[DFT (r2SCAN)] LuYNiRh (F4̄3m): total magnetic moment per atom = 0.00 μB/atom